Calculated properties

an O vacancy with added H and F near the interface of amorphous Al2O3 on amorphous InGaZn4O7 (at a depth of 0.1 Å in amorphous Al2O3 from interface 1) was studied in HISS (remark: one site in one model; a nearby site is lower; a lower state of another sort isn't counted; a lower structure may be missing; not checked against measurements), where its binding energy (positive if bound) relative to a free H atom and a free F atom (charge +2 before and after) equals 8.91 eV, its binding energy (positive if bound) relative to a free H atom and a free F atom (Fermi level at the VBM of amorphous InGaZn4O7) equals 8.91 eV and its binding energy (positive if bound) relative to a free H atom and a free F atom (Fermi level at mid-gap of amorphous InGaZn4O7) equals 8.91 eV.

Within HSE, an O vacancy with added H and F near the interface of amorphous Al2O3 on bixbyite In2O3(001) (0.0 Å past interface 1 into the bixbyite In2O3) (remark: one site in one model; not checked against measurements) is found to have a binding energy (positive if bound) relative to a free H atom and a free F atom (charge +2 before and after) of 9.14 eV, a binding energy (positive if bound) relative to a free H atom and a free F atom (charge 0 before and after) of 7.21 eV, a binding energy (positive if bound) relative to a free H atom and a free F atom (Fermi level at the VBM of bixbyite In2O3) of 9.14 eV, a binding energy (positive if bound) relative to a free H atom and a free F atom (Fermi level at mid-gap of bixbyite In2O3) of 9.14 eV and a binding energy (positive if bound) relative to a free H atom and a free F atom (Fermi level at the CBM of bixbyite In2O3) of 8.54 eV.

an O vacancy with added H and F near the interface of amorphous HfO2 on amorphous InGa3Zn2O8 (at a depth of 0.2 Å in amorphous HfO2 from interface 1) was studied in r²SCAN (remark: one site in one model; includes a wider rearrangement of the stack; a lower structure may be missing; not checked against measurements), where its binding energy (positive if bound) relative to a free H atom and a free F atom (charge +2 before and after) equals 7.69 eV, its binding energy (positive if bound) relative to a free H atom and a free F atom (Fermi level at the VBM of amorphous InGa3Zn2O8) equals 7.69 eV, its binding energy (positive if bound) relative to a free H atom and a free F atom (Fermi level at mid-gap of amorphous InGa3Zn2O8) equals 7.69 eV and its binding energy (positive if bound) relative to a free H atom and a free F atom (Fermi level at the CBM of amorphous InGa3Zn2O8) equals 7.69 eV.

an O vacancy with added H and F near the interface of amorphous Al2O3 on amorphous InGaZnO4 (at a depth of 0.7 Å in amorphous InGaZnO4 from interface 2) was studied in HISS (remark: one site in one model; a lower structure may be missing; an unsure charge correction; not checked against measurements), where its binding energy (positive if bound) relative to a free H atom and a free F atom (charge +2 before and after) equals 9.12 eV, its binding energy (positive if bound) relative to a free H atom and a free F atom (Fermi level at the VBM of amorphous InGaZnO4) equals 9.12 eV, its binding energy (positive if bound) relative to a free H atom and a free F atom (Fermi level at mid-gap of amorphous InGaZnO4) equals 9.12 eV and its binding energy (positive if bound) relative to a free H atom and a free F atom (Fermi level at the CBM of amorphous InGaZnO4) equals 9.12 eV.